Compound	Space group	System	Theory	Result	experiment
TaLiOF4	C2	-	at 0 K, r2SCAN	largest clamped electro-optic coefficient 56.45 pm/V; constant-strain EO figure of merit n³r in the most favorable direction 334.9 pm/V; max. n³r^S/ε (ε parallel to the field) 14.66 pm/V	-
Zr2MgS4	P2/m	wavelength: 633, thickness: 10	PBEsol	CIE 1976 colour parameter b* 6; C* (CIE L*C*h) 20; solar-weighted absorptance of a planar surface 60 %; T_vis (daylight, 10 nm thick film) 52 %; width of the photon-energy range with indefinite permittivity 0.64 eV; 633 nm reflectivity contrast between light polarizations 8 points	-
Ga3AsS3	Pc	-	r²SCAN	crystallographic density Dx 4.00 g/cm³; energy above the convex hull of competing phases 7 meV atom⁻¹; atomization energy per atom 3.60 eV per atom	-
BeThLaSi3	Imm2	-	PBEsol	logarithmically averaged phonon energy ħω_log 22.9 meV; λ⟨ω²⟩ 217 meV²	-
Pt2Ca2Na	Immm	-	r²SCAN	volume per atom 22.8 Å³ per atom	-
Au2Na	Fd-3m	-	r²SCAN	plasma energy ħω_p (r2SCAN) 5.81 eV; phonon-limited resistivity at 77 K from the Ziman formula (r2SCAN) 2.44 micro-ohm cm; r2SCAN phonon-limited TCR at 300 K 0.34 % per K; Drude relaxation time at 300 K (r2SCAN) 13.3 fs; maximum-to-minimum directional resistivity ratio from the r²SCAN functional 1; r2SCAN electron-phonon resistivity at 300 K in the lowest-resistivity direction 10.88 micro-ohm cm	-
LaTh2	I4/mmm	-	r²SCAN	volume per atom 33.2 Å³ per atom	-
aluminium antimonide (AlSb)	-	start: r²SCAN	G0W0@r2SCAN	minimum over k of Ec(k) − Ev(k) in r2SCAN-based G0W0 2.54 eV; difference between the direct and fundamental band gaps (G0W0 from r2SCAN) 0.55 eV	smallest direct gap = 2.22 eV (300 K)
copper monobromide-IV	P4/nmm	-	r²SCAN	conduction-band effective mass 0.28 mₑ	CuBr (zincblende, F-43m): electron mass = 0.2 m_e
TeSeO4	P21	-	HSE06+D3	E_form -0.81 eV per atom	-
Pb2Hg2TmNa3	Pn-3m	-	r²SCAN	E_form -0.35 eV per atom	-
CaNH	R3m	-	r²SCAN	effective hole mass mh* along the direction of largest mass 0.94 mₑ; separation ΔE between the top valence band and the next lower band at the hole band edge 0.00 eV; minimum energy separation to the next conduction band for states near the CBM 4.19 eV; minimum splitting between the top two valence bands near the VBM 0.00 eV	-